First-principles data

Within ωB97X-V, the prereaction complex for the ligand exchange WO(CH<sub>3</sub>)Cl<sub>3</sub>(g) + Al(CH<sub>3</sub>)<sub>3</sub>(g) → WO(CH<sub>3</sub>)<sub>2</sub>Cl<sub>2</sub>(g) + Al(CH<sub>3</sub>)<sub>2</sub>Cl(g) (singlet state) is found to have an O–Al bond length (additional bond between the reactants) of 2.16 Å, a Mayer bond order for the additional inter-reactant O-Al bond of 0.25 and a Hirshfeld charge of the first reactant fragment of 0.23 e.